DFT results

compound & symmetry & method & net moment [μB per atom] \\
\hline
NbNi3 & Pm-3m & SCAN & 0.24 \\